Simulation summary

Task: estimate the ωB97M-V/C-PCM//B3LYP-D4 result for the H3PO4-assisted hydrolysis of the Si-O bond of SiH3-OH in aqueous solution (3 extra explicit H2O, [etchant] = 1 M, associative pathway) (remark: this method missed its lab check; in ωB97M-V/SMD it lies below a neighboring minimum, so is no barrier from that side).
Answer: G(TS1) − G(separated reactants) for Si–O bond formation with H transfer at 25 °C 51.2 kJ/mol and ΔG(separated reactants → TS2) for Si–O bond cleavage with transfer of hydrogen at 25 °C 49.0 kJ/mol

Task: estimate the ωB97M-V/SMD//B3LYP-D4 result for the reaction of water with Ge(OH)3-OSiH3 (SiGe oxide cluster model) that breaks the Ge–O bond in aqueous solution (pure water, 2 explicit water molecules added, via the associative pathway) (remark: this method missed its lab check; in ωB97M-V/SMD it lies below a neighboring minimum, so is no barrier from that side).
Answer: ΔG of TS1 for Ge-O bond formation at 25 °C with respect to the separate reactants 26.1 kJ/mol, Gibbs free energy of TS2 (2 H transfers) relative to the separated reactants at 25 °C 59.3 kJ/mol and ΔG(isolated reactants → Ge–O cleavage TS4) at 25 °C 43.9 kJ/mol

Q: What does r2SCAN-D4/SMD//B3LYP-D4 give for the aqueous cleavage of the Si-Cl bond of Si(SiH3)3-Cl (a cluster model of silicon after a halogen's etch) by HF2⁻ (2 further explicit waters, etchant at 1 mol/L, associative path) (remark: this method missed its lab check; in ωB97M-V/SMD it lies below a neighboring minimum, so is no barrier from that side)?
A: The ΔG of TS1 for Si-F bond formation at 25 °C with respect to the separate reactants is 21.0 kJ/mol.

Q: What does r2SCAN-D4/SMD//B3LYP-D4 give for the aqueous cleavage of the Ge-O bond of GeH(SiH3)2-OH (a cluster model of SiGe) by water (3 further explicit waters, in pure water, associative path) (remark: this method missed its lab check; in ωB97M-V/SMD it lies below a neighboring minimum, so is no barrier from that side)?
A: The free energy of TS1 with respect to the isolated reactants at 25 °C (Ge–O formation with 2 H transfers) is 88.2 kJ/mol and the ΔG‡ of TS2 (Ge–O scission with 2 H transfers, 25 °C) measured from the separated reactants is 87.5 kJ/mol.